Simulation summary

compound; symmetry; case; method; calculated band gap [eV]
Zn7S3Se4; Imm2; +0.5% biaxial strain in the (001) plane; PBEsol; 1.35
Ba₃Ni₂O₆; I4/mmm, No. 139; -; PBEsol; 0.00